We ran r2SCAN+rVV10 on Ac(110) deposited on LaCu₂(101̄1) and found that its work of separation is 1.61 J m⁻², its minimum distance across the interface d_min is 2.93 Å and its contact potential Vc is -0.36 eV.
When the tetragonal ZrO₂(001)/Ba₂HfS₄(001) heterojunction is calculated with r2SCAN+rVV10 with HSE06 band edges, the VBO (ZrO₂ − Ba₂HfS₄) is -2.29 eV and the CBO (ZrO₂ − Ba₂HfS₄) is 1.78 eV.